Relaxed structures from a DFT study of an adlayer of atomic H on Ir(100)

They can include metastable forms and reference structures, such as a clean host or a free molecule. Learned potentials proposed many of the starting structures, and made any amorphous part.

A slab (H16Ir80), relaxed in rev-vdW-DF2 with the first 48 atoms held:
96
Lattice="10.9144 0 0 0 10.9144 0 0 0 22.5" pbc="T T F"
Ir 0 0 6
Ir 2.729 0 6
Ir 5.457 0 6
Ir 8.186 0 6
Ir 0 2.729 6
Ir 2.729 2.729 6
Ir 5.457 2.729 6
Ir 8.186 2.729 6
Ir 0 5.457 6
Ir 2.729 5.457 6
Ir 5.457 5.457 6
Ir 8.186 5.457 6
Ir 0 8.186 6
Ir 2.729 8.186 6
Ir 5.457 8.186 6
Ir 8.186 8.186 6
Ir 1.364 1.364 7.929
Ir 4.093 1.364 7.929
Ir 6.822 1.364 7.929
Ir 9.55 1.364 7.929
Ir 1.364 4.093 7.929
Ir 4.093 4.093 7.929
Ir 6.822 4.093 7.929
Ir 9.55 4.093 7.929
Ir 1.364 6.822 7.929
Ir 4.093 6.822 7.929
Ir 6.822 6.822 7.929
Ir 9.55 6.822 7.929
Ir 1.364 9.55 7.929
Ir 4.093 9.55 7.929
Ir 6.822 9.55 7.929
Ir 9.55 9.55 7.929
Ir 0 0 9.859
Ir 2.729 0 9.859
Ir 5.457 0 9.859
Ir 8.186 0 9.859
Ir 0 2.729 9.859
Ir 2.729 2.729 9.859
Ir 5.457 2.729 9.859
Ir 8.186 2.729 9.859
Ir 0 5.457 9.859
Ir 2.729 5.457 9.859
Ir 5.457 5.457 9.859
Ir 8.186 5.457 9.859
Ir 0 8.186 9.859
Ir 2.729 8.186 9.859
Ir 5.457 8.186 9.859
Ir 8.186 8.186 9.859
Ir 1.364 1.364 11.804
Ir 4.089 1.364 11.812
Ir 6.822 1.364 11.809
Ir 9.555 1.364 11.812
Ir 1.364 4.099 11.804
Ir 4.092 4.091 11.813
Ir 6.822 4.087 11.82
Ir 9.551 4.091 11.813
Ir 1.364 6.822 11.813
Ir 4.098 6.822 11.818
Ir 6.822 6.822 11.819
Ir 9.545 6.822 11.818
Ir 1.364 9.544 11.804
Ir 4.092 9.552 11.813
Ir 6.822 9.556 11.82
Ir 9.551 9.552 11.813
Ir 0.011 2.731 13.668
Ir 2.719 2.731 13.668
Ir 5.463 2.734 13.69
Ir 8.181 2.733 13.69
Ir 0 5.458 13.675
Ir 2.729 5.458 13.675
Ir 5.46 5.45 13.68
Ir 8.184 5.45 13.68
Ir 0 8.185 13.675
Ir 2.729 8.185 13.675
Ir 5.46 8.193 13.68
Ir 8.184 8.193 13.68
Ir 0.011 10.913 13.668
Ir 2.719 10.913 13.668
Ir 5.463 10.91 13.691
Ir 8.181 10.91 13.691
H 5.685 1.364 14.819
H 7.958 1.364 14.819
H 4.065 2.83 14.831
H 9.579 2.83 14.831
H 1.365 5.459 14.848
H 1.365 8.184 14.848
H 4.065 10.813 14.831
H 9.578 10.813 14.831
H 1.365 0.004 14.855
H 1.365 2.725 14.855
H 6.822 5.443 14.857
H 4.092 5.463 14.85
H 9.552 5.463 14.85
H 4.092 8.18 14.851
H 6.822 8.2 14.857
H 9.552 8.18 14.851

A slab (H16Ir80), relaxed in rev-vdW-DF2 with the first 48 atoms held:
96
Lattice="10.9144 0 0 0 10.9144 0 0 0 22.5" pbc="T T F"
Ir 0 0 6
Ir 2.729 0 6
Ir 5.457 0 6
Ir 8.186 0 6
Ir 0 2.729 6
Ir 2.729 2.729 6
Ir 5.457 2.729 6
Ir 8.186 2.729 6
Ir 0 5.457 6
Ir 2.729 5.457 6
Ir 5.457 5.457 6
Ir 8.186 5.457 6
Ir 0 8.186 6
Ir 2.729 8.186 6
Ir 5.457 8.186 6
Ir 8.186 8.186 6
Ir 1.364 1.364 7.929
Ir 4.093 1.364 7.929
Ir 6.822 1.364 7.929
Ir 9.55 1.364 7.929
Ir 1.364 4.093 7.929
Ir 4.093 4.093 7.929
Ir 6.822 4.093 7.929
Ir 9.55 4.093 7.929
Ir 1.364 6.822 7.929
Ir 4.093 6.822 7.929
Ir 6.822 6.822 7.929
Ir 9.55 6.822 7.929
Ir 1.364 9.55 7.929
Ir 4.093 9.55 7.929
Ir 6.822 9.55 7.929
Ir 9.55 9.55 7.929
Ir 0 0 9.859
Ir 2.729 0 9.859
Ir 5.457 0 9.859
Ir 8.186 0 9.859
Ir 0 2.729 9.859
Ir 2.729 2.729 9.859
Ir 5.457 2.729 9.859
Ir 8.186 2.729 9.859
Ir 0 5.457 9.859
Ir 2.729 5.457 9.859
Ir 5.457 5.457 9.859
Ir 8.186 5.457 9.859
Ir 0 8.186 9.859
Ir 2.729 8.186 9.859
Ir 5.457 8.186 9.859
Ir 8.186 8.186 9.859
Ir 1.365 1.365 11.816
Ir 4.09 1.365 11.816
Ir 6.823 1.361 11.808
Ir 9.551 1.361 11.81
Ir 1.364 4.094 11.821
Ir 4.09 4.095 11.822
Ir 6.823 4.094 11.81
Ir 9.55 4.094 11.812
Ir 1.366 6.82 11.812
Ir 4.094 6.821 11.81
Ir 6.823 6.824 11.806
Ir 9.547 6.826 11.804
Ir 1.366 9.55 11.811
Ir 4.093 9.548 11.808
Ir 9.548 9.548 11.807
Ir 6.821 9.55 11.809
Ir 0.01 8.187 13.647
Ir 2.717 8.189 13.649
Ir 8.187 -0.001 13.673
Ir 2.727 2.704 13.74
Ir 5.469 2.726 13.671
Ir 8.187 2.727 13.672
Ir 10.902 2.725 13.672
Ir 2.727 5.496 13.742
Ir 5.47 5.461 13.67
Ir 8.186 5.459 13.671
Ir 10.903 5.471 13.673
Ir 5.456 8.188 13.671
Ir 8.189 8.186 13.672
Ir 0.001 10.901 13.676
Ir 2.727 10.901 13.677
Ir 5.458 10.912 13.672
H 6.824 2.731 14.85
H 2.723 4.099 14.826
H 4.101 8.209 14.829
H 6.822 8.188 14.846
H 9.546 8.187 14.83
H 4.096 10.883 14.847
H 6.822 10.912 14.846
H 9.551 10.902 14.848
H 1.324 2.563 14.855
H 4.132 2.568 14.853
H 9.549 2.73 14.853
H 6.824 5.455 14.851
H 9.549 5.464 14.851
H 4.131 5.63 14.853
H 1.326 5.667 14.855
H 1.36 10.867 14.852

A slab (H19Ir80), relaxed in rev-vdW-DF2 with the first 48 atoms held:
99
Lattice="10.9144 0 0 0 10.9144 0 0 0 22.5" pbc="T T F"
Ir 0 0 6
Ir 2.729 0 6
Ir 5.457 0 6
Ir 8.186 0 6
Ir 0 2.729 6
Ir 2.729 2.729 6
Ir 5.457 2.729 6
Ir 8.186 2.729 6
Ir 0 5.457 6
Ir 2.729 5.457 6
Ir 5.457 5.457 6
Ir 8.186 5.457 6
Ir 0 8.186 6
Ir 2.729 8.186 6
Ir 5.457 8.186 6
Ir 8.186 8.186 6
Ir 1.364 1.364 7.929
Ir 4.093 1.364 7.929
Ir 6.822 1.364 7.929
Ir 9.55 1.364 7.929
Ir 1.364 4.093 7.929
Ir 4.093 4.093 7.929
Ir 6.822 4.093 7.929
Ir 9.55 4.093 7.929
Ir 1.364 6.822 7.929
Ir 4.093 6.822 7.929
Ir 6.822 6.822 7.929
Ir 9.55 6.822 7.929
Ir 1.364 9.55 7.929
Ir 4.093 9.55 7.929
Ir 6.822 9.55 7.929
Ir 9.55 9.55 7.929
Ir 0 0 9.859
Ir 2.729 0 9.859
Ir 5.457 0 9.859
Ir 8.186 0 9.859
Ir 0 2.729 9.859
Ir 2.729 2.729 9.859
Ir 5.457 2.729 9.859
Ir 8.186 2.729 9.859
Ir 0 5.457 9.859
Ir 2.729 5.457 9.859
Ir 5.457 5.457 9.859
Ir 8.186 5.457 9.859
Ir 0 8.186 9.859
Ir 2.729 8.186 9.859
Ir 5.457 8.186 9.859
Ir 8.186 8.186 9.859
Ir 1.366 1.364 11.817
Ir 4.093 1.364 11.812
Ir 6.822 1.364 11.812
Ir 9.549 1.364 11.817
Ir 1.366 4.091 11.808
Ir 4.093 4.095 11.803
Ir 6.823 4.095 11.803
Ir 9.549 4.091 11.808
Ir 1.365 6.822 11.808
Ir 4.092 6.822 11.806
Ir 6.823 6.822 11.806
Ir 9.55 6.822 11.808
Ir 4.092 9.548 11.803
Ir 6.822 9.548 11.803
Ir 1.366 9.552 11.808
Ir 9.549 9.552 11.808
Ir 5.458 2.737 13.662
Ir 0 2.762 13.723
Ir 2.741 2.759 13.727
Ir 8.174 2.759 13.727
Ir 0 5.465 13.667
Ir 2.731 5.463 13.669
Ir 5.458 5.462 13.668
Ir 8.184 5.463 13.669
Ir 0.001 8.178 13.667
Ir 2.731 8.18 13.669
Ir 5.458 8.181 13.668
Ir 8.184 8.18 13.669
Ir 0 10.881 13.723
Ir 2.741 10.884 13.727
Ir 5.458 10.906 13.662
Ir 8.174 10.884 13.727
H 0 1.364 14.812
H 2.692 1.364 14.815
H 8.223 1.364 14.815
H 1.367 3.017 14.848
H 9.548 3.017 14.848
H 1.365 5.503 14.84
H 4.097 5.482 14.843
H 6.818 5.482 14.843
H 9.55 5.503 14.84
H 1.365 8.139 14.84
H 9.55 8.139 14.84
H 4.097 8.16 14.843
H 6.818 8.16 14.843
H 1.367 10.627 14.848
H 9.548 10.627 14.848
H 4.137 2.881 14.857
H 6.778 2.881 14.857
H 4.137 10.761 14.857
H 6.778 10.762 14.857

A slab (H19Ir80), relaxed in rev-vdW-DF2 with the first 48 atoms held:
99
Lattice="10.9144 0 0 0 10.9144 0 0 0 22.5" pbc="T T F"
Ir 0 0 6
Ir 2.729 0 6
Ir 5.457 0 6
Ir 8.186 0 6
Ir 0 2.729 6
Ir 2.729 2.729 6
Ir 5.457 2.729 6
Ir 8.186 2.729 6
Ir 0 5.457 6
Ir 2.729 5.457 6
Ir 5.457 5.457 6
Ir 8.186 5.457 6
Ir 0 8.186 6
Ir 2.729 8.186 6
Ir 5.457 8.186 6
Ir 8.186 8.186 6
Ir 1.364 1.364 7.929
Ir 4.093 1.364 7.929
Ir 6.822 1.364 7.929
Ir 9.55 1.364 7.929
Ir 1.364 4.093 7.929
Ir 4.093 4.093 7.929
Ir 6.822 4.093 7.929
Ir 9.55 4.093 7.929
Ir 1.364 6.822 7.929
Ir 4.093 6.822 7.929
Ir 6.822 6.822 7.929
Ir 9.55 6.822 7.929
Ir 1.364 9.55 7.929
Ir 4.093 9.55 7.929
Ir 6.822 9.55 7.929
Ir 9.55 9.55 7.929
Ir 0 0 9.859
Ir 2.729 0 9.859
Ir 5.457 0 9.859
Ir 8.186 0 9.859
Ir 0 2.729 9.859
Ir 2.729 2.729 9.859
Ir 5.457 2.729 9.859
Ir 8.186 2.729 9.859
Ir 0 5.457 9.859
Ir 2.729 5.457 9.859
Ir 5.457 5.457 9.859
Ir 8.186 5.457 9.859
Ir 0 8.186 9.859
Ir 2.729 8.186 9.859
Ir 5.457 8.186 9.859
Ir 8.186 8.186 9.859
Ir 1.364 1.366 11.814
Ir 4.092 1.364 11.814
Ir 6.822 1.368 11.808
Ir 9.552 1.364 11.814
Ir 1.364 4.093 11.805
Ir 4.095 4.09 11.807
Ir 6.822 4.093 11.805
Ir 9.549 4.09 11.807
Ir 1.364 6.823 11.807
Ir 4.095 6.824 11.808
Ir 6.822 6.825 11.808
Ir 9.548 6.824 11.808
Ir 1.364 9.551 11.803
Ir 4.09 9.551 11.801
Ir 6.822 9.553 11.807
Ir 9.553 9.551 11.801
Ir -0.001 2.761 13.722
Ir 2.73 2.761 13.722
Ir 5.46 2.751 13.724
Ir 8.183 2.751 13.724
Ir -0.001 5.465 13.666
Ir 2.73 5.465 13.666
Ir 5.458 5.468 13.667
Ir 8.185 5.468 13.667
Ir -0.001 8.179 13.666
Ir 2.73 8.179 13.666
Ir 5.461 8.191 13.669
Ir 8.183 8.191 13.669
Ir 2.732 10.881 13.72
Ir 5.475 10.894 13.675
Ir 8.169 10.894 13.675
Ir 10.912 10.881 13.72
H 5.558 1.328 14.815
H 8.085 1.328 14.815
H 2.732 1.36 14.81
H 10.912 1.36 14.809
H 6.822 3.057 14.844
H 1.365 5.507 14.837
H 4.094 5.507 14.839
H 6.822 5.518 14.841
H 9.55 5.507 14.839
H 1.365 8.139 14.838
H 4.096 8.154 14.84
H 6.822 8.198 14.847
H 9.548 8.154 14.84
H 1.365 10.63 14.849
H 4.11 10.654 14.822
H 9.534 10.654 14.823
H 1.365 3.012 14.85
H 4.097 2.993 14.854
H 9.547 2.993 14.854

A slab (H19Ir80), relaxed in rev-vdW-DF2 with the first 48 atoms held:
99
Lattice="10.9144 0 0 0 10.9144 0 0 0 22.5" pbc="T T F"
Ir 0 0 6
Ir 2.729 0 6
Ir 5.457 0 6
Ir 8.186 0 6
Ir 0 2.729 6
Ir 2.729 2.729 6
Ir 5.457 2.729 6
Ir 8.186 2.729 6
Ir 0 5.457 6
Ir 2.729 5.457 6
Ir 5.457 5.457 6
Ir 8.186 5.457 6
Ir 0 8.186 6
Ir 2.729 8.186 6
Ir 5.457 8.186 6
Ir 8.186 8.186 6
Ir 1.364 1.364 7.929
Ir 4.093 1.364 7.929
Ir 6.822 1.364 7.929
Ir 9.55 1.364 7.929
Ir 1.364 4.093 7.929
Ir 4.093 4.093 7.929
Ir 6.822 4.093 7.929
Ir 9.55 4.093 7.929
Ir 1.364 6.822 7.929
Ir 4.093 6.822 7.929
Ir 6.822 6.822 7.929
Ir 9.55 6.822 7.929
Ir 1.364 9.55 7.929
Ir 4.093 9.55 7.929
Ir 6.822 9.55 7.929
Ir 9.55 9.55 7.929
Ir 0 0 9.859
Ir 2.729 0 9.859
Ir 5.457 0 9.859
Ir 8.186 0 9.859
Ir 0 2.729 9.859
Ir 2.729 2.729 9.859
Ir 5.457 2.729 9.859
Ir 8.186 2.729 9.859
Ir 0 5.457 9.859
Ir 2.729 5.457 9.859
Ir 5.457 5.457 9.859
Ir 8.186 5.457 9.859
Ir 0 8.186 9.859
Ir 2.729 8.186 9.859
Ir 5.457 8.186 9.859
Ir 8.186 8.186 9.859
Ir 1.363 1.364 11.814
Ir 4.095 1.364 11.803
Ir 6.821 1.364 11.805
Ir 9.55 1.364 11.815
Ir 1.365 4.092 11.808
Ir 4.095 4.09 11.795
Ir 6.818 4.096 11.802
Ir 9.55 4.094 11.812
Ir 1.364 6.822 11.814
Ir 4.093 6.822 11.803
Ir 6.82 6.822 11.813
Ir 9.551 6.822 11.819
Ir 6.818 9.547 11.802
Ir 9.55 9.549 11.812
Ir 1.365 9.551 11.808
Ir 4.095 9.553 11.795
Ir 5.456 0.001 13.665
Ir 8.171 0.002 13.663
Ir 0.003 2.749 13.732
Ir 2.743 2.73 13.664
Ir 5.456 2.727 13.665
Ir 8.171 2.727 13.663
Ir 0.012 5.431 13.729
Ir 8.171 5.429 13.726
Ir 2.742 5.455 13.662
Ir 5.444 5.453 13.664
Ir 0.012 8.212 13.729
Ir 2.742 8.188 13.662
Ir 5.444 8.19 13.664
Ir 8.171 8.214 13.726
Ir 0.003 10.894 13.732
Ir 2.743 10.913 13.664
H 4.095 0.007 14.846
H 6.816 0.026 14.844
H 0.012 1.364 14.825
H 4.095 2.722 14.846
H 6.816 2.703 14.844
H 9.501 2.829 14.847
H 1.417 2.86 14.848
H 9.545 5.194 14.845
H 4.093 5.463 14.85
H 8.212 6.822 14.815
H 10.879 6.822 14.819
H 4.093 8.181 14.85
H 9.545 8.449 14.845
H 1.417 10.783 14.848
H 9.501 10.814 14.847
H 1.418 5.331 14.852
H 6.774 5.304 14.851
H 1.418 8.312 14.852
H 6.774 8.339 14.851

A slab (H19Ir80), relaxed in rev-vdW-DF2 with the first 48 atoms held:
99
Lattice="10.9144 0 0 0 10.9144 0 0 0 22.5" pbc="T T F"
Ir 0 0 6
Ir 2.729 0 6
Ir 5.457 0 6
Ir 8.186 0 6
Ir 0 2.729 6
Ir 2.729 2.729 6
Ir 5.457 2.729 6
Ir 8.186 2.729 6
Ir 0 5.457 6
Ir 2.729 5.457 6
Ir 5.457 5.457 6
Ir 8.186 5.457 6
Ir 0 8.186 6
Ir 2.729 8.186 6
Ir 5.457 8.186 6
Ir 8.186 8.186 6
Ir 1.364 1.364 7.929
Ir 4.093 1.364 7.929
Ir 6.822 1.364 7.929
Ir 9.55 1.364 7.929
Ir 1.364 4.093 7.929
Ir 4.093 4.093 7.929
Ir 6.822 4.093 7.929
Ir 9.55 4.093 7.929
Ir 1.364 6.822 7.929
Ir 4.093 6.822 7.929
Ir 6.822 6.822 7.929
Ir 9.55 6.822 7.929
Ir 1.364 9.55 7.929
Ir 4.093 9.55 7.929
Ir 6.822 9.55 7.929
Ir 9.55 9.55 7.929
Ir 0 0 9.859
Ir 2.729 0 9.859
Ir 5.457 0 9.859
Ir 8.186 0 9.859
Ir 0 2.729 9.859
Ir 2.729 2.729 9.859
Ir 5.457 2.729 9.859
Ir 8.186 2.729 9.859
Ir 0 5.457 9.859
Ir 2.729 5.457 9.859
Ir 5.457 5.457 9.859
Ir 8.186 5.457 9.859
Ir 0 8.186 9.859
Ir 2.729 8.186 9.859
Ir 5.457 8.186 9.859
Ir 8.186 8.186 9.859
Ir 1.361 1.365 11.81
Ir 4.097 1.365 11.807
Ir 6.817 1.365 11.807
Ir 9.553 1.365 11.81
Ir 1.362 4.096 11.811
Ir 4.096 4.091 11.807
Ir 6.818 4.091 11.807
Ir 9.553 4.096 11.811
Ir 1.363 6.822 11.811
Ir 4.099 6.822 11.8
Ir 6.816 6.822 11.8
Ir 9.552 6.822 11.811
Ir 1.362 9.548 11.811
Ir 9.553 9.548 11.811
Ir 4.096 9.552 11.807
Ir 6.818 9.552 11.807
Ir 0 0.022 13.731
Ir 2.73 -0.001 13.661
Ir 8.184 -0.001 13.661
Ir 0 2.708 13.731
Ir 2.73 2.731 13.661
Ir 8.184 2.731 13.661
Ir 5.457 2.755 13.731
Ir 0 5.481 13.734
Ir 2.741 5.461 13.663
Ir 5.457 5.462 13.668
Ir 8.173 5.461 13.664
Ir 0 8.163 13.734
Ir 2.741 8.183 13.663
Ir 5.457 8.183 13.668
Ir 8.173 8.183 13.663
Ir 5.457 10.89 13.731
H 5.457 1.365 14.823
H 0 4.094 14.825
H 4.092 5.476 14.844
H 6.822 5.476 14.844
H 1.413 5.59 14.848
H 9.501 5.591 14.849
H 1.414 8.054 14.848
H 9.5 8.054 14.849
H 4.091 8.169 14.844
H 6.823 8.169 14.844
H 0 9.55 14.825
H 1.414 0.137 14.851
H 9.5 0.136 14.852
H 1.414 2.593 14.851
H 9.5 2.593 14.852
H 4.051 2.893 14.851
H 6.863 2.893 14.851
H 4.051 10.751 14.851
H 6.864 10.751 14.851

A slab (H25Ir80), relaxed in rev-vdW-DF2 with the first 48 atoms held:
105
Lattice="10.9144 0 0 0 10.9144 0 0 0 22.5" pbc="T T F"
Ir 0 0 6
Ir 2.729 0 6
Ir 5.457 0 6
Ir 8.186 0 6
Ir 0 2.729 6
Ir 2.729 2.729 6
Ir 5.457 2.729 6
Ir 8.186 2.729 6
Ir 0 5.457 6
Ir 2.729 5.457 6
Ir 5.457 5.457 6
Ir 8.186 5.457 6
Ir 0 8.186 6
Ir 2.729 8.186 6
Ir 5.457 8.186 6
Ir 8.186 8.186 6
Ir 1.364 1.364 7.929
Ir 4.093 1.364 7.929
Ir 6.822 1.364 7.929
Ir 9.55 1.364 7.929
Ir 1.364 4.093 7.929
Ir 4.093 4.093 7.929
Ir 6.822 4.093 7.929
Ir 9.55 4.093 7.929
Ir 1.364 6.822 7.929
Ir 4.093 6.822 7.929
Ir 6.822 6.822 7.929
Ir 9.55 6.822 7.929
Ir 1.364 9.55 7.929
Ir 4.093 9.55 7.929
Ir 6.822 9.55 7.929
Ir 9.55 9.55 7.929
Ir 0 0 9.859
Ir 2.729 0 9.859
Ir 5.457 0 9.859
Ir 8.186 0 9.859
Ir 0 2.729 9.859
Ir 2.729 2.729 9.859
Ir 5.457 2.729 9.859
Ir 8.186 2.729 9.859
Ir 0 5.457 9.859
Ir 2.729 5.457 9.859
Ir 5.457 5.457 9.859
Ir 8.186 5.457 9.859
Ir 0 8.186 9.859
Ir 2.729 8.186 9.859
Ir 5.457 8.186 9.859
Ir 8.186 8.186 9.859
Ir 1.36 1.369 11.796
Ir 4.093 1.364 11.805
Ir 6.823 1.356 11.812
Ir 9.549 1.363 11.807
Ir 1.365 4.093 11.786
Ir 4.097 4.091 11.791
Ir 6.82 4.09 11.787
Ir 9.55 4.088 11.787
Ir 1.364 6.819 11.8
Ir 4.097 6.826 11.812
Ir 6.819 6.822 11.807
Ir 9.552 6.821 11.802
Ir 1.362 9.549 11.784
Ir 4.092 9.549 11.791
Ir 6.818 9.546 11.796
Ir 9.543 9.555 11.795
Ir 5.462 2.747 13.711
Ir -0.001 2.754 13.704
Ir 2.728 2.757 13.703
Ir 8.188 2.757 13.7
Ir 0.002 5.427 13.702
Ir 2.727 5.427 13.703
Ir 5.457 5.428 13.708
Ir 8.189 5.421 13.702
Ir 0.003 8.214 13.703
Ir 2.719 8.213 13.701
Ir 8.199 8.197 13.7
Ir 0.008 10.889 13.694
Ir 2.711 10.89 13.696
Ir 5.458 10.912 13.705
Ir 5.46 8.2 13.785
Ir 8.157 10.872 13.768
H 0.006 1.362 14.791
H 2.705 1.367 14.787
H 5.537 1.356 14.829
H 8.136 1.377 14.801
H 4.089 2.938 14.841
H 9.55 2.945 14.84
H 1.362 2.956 14.839
H 6.829 2.983 14.837
H 1.364 5.227 14.839
H 4.082 5.223 14.839
H 6.831 5.232 14.839
H 9.555 5.223 14.838
H 0.005 6.818 14.789
H 2.706 6.814 14.788
H 5.447 6.79 14.842
H 8.223 6.8 14.791
H 1.359 8.416 14.845
H 9.569 8.398 14.843
H 1.364 10.682 14.845
H 9.579 10.704 14.823
H 4.036 10.805 14.823
H 6.895 8.24 14.868
H 4.024 8.322 14.866
H 5.567 9.625 14.883
H 7.602 10.458 15.208

A slab (H25Ir80), relaxed in rev-vdW-DF2 with the first 48 atoms held:
105
Lattice="10.9144 0 0 0 10.9144 0 0 0 22.5" pbc="T T F"
Ir 0 0 6
Ir 2.729 0 6
Ir 5.457 0 6
Ir 8.186 0 6
Ir 0 2.729 6
Ir 2.729 2.729 6
Ir 5.457 2.729 6
Ir 8.186 2.729 6
Ir 0 5.457 6
Ir 2.729 5.457 6
Ir 5.457 5.457 6
Ir 8.186 5.457 6
Ir 0 8.186 6
Ir 2.729 8.186 6
Ir 5.457 8.186 6
Ir 8.186 8.186 6
Ir 1.364 1.364 7.929
Ir 4.093 1.364 7.929
Ir 6.822 1.364 7.929
Ir 9.55 1.364 7.929
Ir 1.364 4.093 7.929
Ir 4.093 4.093 7.929
Ir 6.822 4.093 7.929
Ir 9.55 4.093 7.929
Ir 1.364 6.822 7.929
Ir 4.093 6.822 7.929
Ir 6.822 6.822 7.929
Ir 9.55 6.822 7.929
Ir 1.364 9.55 7.929
Ir 4.093 9.55 7.929
Ir 6.822 9.55 7.929
Ir 9.55 9.55 7.929
Ir 0 0 9.859
Ir 2.729 0 9.859
Ir 5.457 0 9.859
Ir 8.186 0 9.859
Ir 0 2.729 9.859
Ir 2.729 2.729 9.859
Ir 5.457 2.729 9.859
Ir 8.186 2.729 9.859
Ir 0 5.457 9.859
Ir 2.729 5.457 9.859
Ir 5.457 5.457 9.859
Ir 8.186 5.457 9.859
Ir 0 8.186 9.859
Ir 2.729 8.186 9.859
Ir 5.457 8.186 9.859
Ir 8.186 8.186 9.859
Ir 1.361 1.361 11.809
Ir 4.095 1.362 11.801
Ir 6.819 1.364 11.803
Ir 9.554 1.366 11.801
Ir 1.365 4.093 11.796
Ir 4.093 4.093 11.789
Ir 6.817 4.093 11.793
Ir 9.553 4.093 11.788
Ir 1.361 6.825 11.809
Ir 4.095 6.823 11.801
Ir 6.819 6.821 11.803
Ir 9.554 6.819 11.801
Ir 1.357 9.55 11.793
Ir 6.825 9.55 11.788
Ir 9.555 9.55 11.792
Ir 4.094 9.55 11.786
Ir 2.736 2.749 13.706
Ir 5.455 2.747 13.709
Ir 0 2.757 13.708
Ir 8.182 2.76 13.701
Ir 0 5.427 13.709
Ir 2.736 5.436 13.706
Ir 5.455 5.438 13.709
Ir 8.182 5.425 13.701
Ir 2.76 8.193 13.698
Ir 5.441 8.197 13.701
Ir 8.183 8.209 13.692
Ir 2.76 10.907 13.698
Ir 5.441 10.902 13.702
Ir 8.183 10.89 13.692
Ir 10.904 0 13.778
Ir 10.904 8.184 13.778
H 1.407 0.004 14.829
H 2.867 1.342 14.818
H 5.355 1.338 14.823
H 8.171 1.373 14.781
H 10.893 1.399 14.846
H 1.373 2.943 14.841
H 6.822 2.944 14.842
H 4.096 2.997 14.838
H 9.539 2.963 14.837
H 1.373 5.242 14.841
H 4.095 5.188 14.838
H 6.822 5.241 14.842
H 9.538 5.222 14.837
H 2.867 6.844 14.818
H 5.355 6.847 14.823
H 8.171 6.812 14.781
H 10.893 6.786 14.846
H 1.407 8.182 14.828
H 6.85 8.332 14.821
H 5.17 9.549 14.838
H 2.968 9.55 14.841
H 6.85 10.768 14.821
H 9.461 8.309 14.872
H 0.044 9.55 14.895
H 9.46 10.79 14.872

A slab (H25Ir80), relaxed in rev-vdW-DF2 with the first 48 atoms held:
105
Lattice="10.9144 0 0 0 10.9144 0 0 0 22.5" pbc="T T F"
Ir 0 0 6
Ir 2.729 0 6
Ir 5.457 0 6
Ir 8.186 0 6
Ir 0 2.729 6
Ir 2.729 2.729 6
Ir 5.457 2.729 6
Ir 8.186 2.729 6
Ir 0 5.457 6
Ir 2.729 5.457 6
Ir 5.457 5.457 6
Ir 8.186 5.457 6
Ir 0 8.186 6
Ir 2.729 8.186 6
Ir 5.457 8.186 6
Ir 8.186 8.186 6
Ir 1.364 1.364 7.929
Ir 4.093 1.364 7.929
Ir 6.822 1.364 7.929
Ir 9.55 1.364 7.929
Ir 1.364 4.093 7.929
Ir 4.093 4.093 7.929
Ir 6.822 4.093 7.929
Ir 9.55 4.093 7.929
Ir 1.364 6.822 7.929
Ir 4.093 6.822 7.929
Ir 6.822 6.822 7.929
Ir 9.55 6.822 7.929
Ir 1.364 9.55 7.929
Ir 4.093 9.55 7.929
Ir 6.822 9.55 7.929
Ir 9.55 9.55 7.929
Ir 0 0 9.859
Ir 2.729 0 9.859
Ir 5.457 0 9.859
Ir 8.186 0 9.859
Ir 0 2.729 9.859
Ir 2.729 2.729 9.859
Ir 5.457 2.729 9.859
Ir 8.186 2.729 9.859
Ir 0 5.457 9.859
Ir 2.729 5.457 9.859
Ir 5.457 5.457 9.859
Ir 8.186 5.457 9.859
Ir 0 8.186 9.859
Ir 2.729 8.186 9.859
Ir 5.457 8.186 9.859
Ir 8.186 8.186 9.859
Ir 1.362 1.366 11.799
Ir 4.097 1.361 11.808
Ir 6.819 1.361 11.809
Ir 9.553 1.366 11.799
Ir 1.365 4.093 11.785
Ir 4.096 4.093 11.788
Ir 6.819 4.093 11.788
Ir 9.55 4.093 11.785
Ir 1.362 6.819 11.799
Ir 4.097 6.825 11.808
Ir 6.818 6.824 11.809
Ir 9.553 6.819 11.799
Ir 4.097 9.55 11.794
Ir 6.818 9.55 11.794
Ir 1.364 9.55 11.786
Ir 9.55 9.55 11.786
Ir 0.001 2.757 13.702
Ir 2.726 2.759 13.7
Ir 5.458 2.756 13.707
Ir 8.19 2.758 13.701
Ir 0 5.428 13.702
Ir 2.726 5.427 13.7
Ir 5.457 5.43 13.708
Ir 8.19 5.427 13.701
Ir 0 8.212 13.701
Ir 2.716 8.211 13.698
Ir 8.199 8.211 13.698
Ir 0 10.888 13.701
Ir 2.716 10.889 13.698
Ir 8.199 10.889 13.699
Ir 5.457 8.189 13.783
Ir 5.457 10.911 13.782
H 0 1.366 14.791
H 2.699 1.372 14.786
H 5.457 1.398 14.848
H 8.218 1.372 14.786
H 1.363 2.957 14.839
H 4.082 2.958 14.837
H 6.831 2.961 14.836
H 9.552 2.957 14.838
H 1.363 5.228 14.838
H 4.082 5.229 14.838
H 6.833 5.229 14.838
H 9.552 5.228 14.839
H 0 6.82 14.791
H 2.7 6.813 14.786
H 5.457 6.788 14.848
H 8.215 6.813 14.786
H 1.361 8.416 14.842
H 9.554 8.416 14.842
H 1.361 10.684 14.842
H 9.553 10.684 14.842
H 4.012 8.295 14.865
H 6.903 8.293 14.865
H 5.46 9.55 14.905
H 4.012 10.803 14.864
H 6.903 10.803 14.864
